Computed values

V2AgO6 [P-1], at 8 GPa by PET-OMat-S (machine-learned potential) => volume 11.3 Å³ per atom